First-principles data

| formula | space group | method | N(E_F) [per eV per atom] |
|---|---|---|---|
| orthorhombic Zr₄PdAu | Cmmm, orthorhombic | DFT (r2SCAN) | 0.53 |
| orthorhombic Th₂CoB₁₀ | Pbam, orthorhombic | DFT (r2SCAN) | 0.18 |
| orthorhombic ZrFe₂GeC | Cmcm, orthorhombic | DFT (r2SCAN) | 0.30 |
| cubic ZrPdCuGa | F4̄3m, cubic | DFT (r2SCAN) | 0.34 |
| tetragonal Pd₅AgGa | P4/mmm, tetragonal | DFT (r2SCAN) | 0.55 |
| ZrNb2Mn9 | R-3m | DFT (r2SCAN) | 0.61 |
| orthorhombic Ba₃Mg | Cmcm, orthorhombic | DFT (r2SCAN) | 0.84 |
| Ti4Mn3Co | P4/mmm | DFT (r2SCAN) | 0.64 |
| monoclinic KCeInSe₃ | P2₁/m, monoclinic | r2SCAN+rVV10 | 0.79 |
| Zr3TaS8 | R-3m | r2SCAN+rVV10 | 0.33 |
| trigonal Ba₃Bi₂CdO₉ | P3̄m1, trigonal | DFT (r2SCAN) | 0.089 |
| orthorhombic Ta₃W₃Mo₂ | Immm, orthorhombic | DFT (r2SCAN) | 0.45 |
| tetragonal CoPd₅As | P4/mmm, tetragonal | DFT (r2SCAN) | 0.29 |
| orthorhombic KHg₂ | Imma, orthorhombic | DFT (r2SCAN) | 0.54 |
| cubic Fe₇Ir | Im3̄m, cubic | DFT (r2SCAN) | 0.72 |
| orthorhombic Sc₃InS | Pnma, orthorhombic | DFT (r2SCAN) | 0.62 |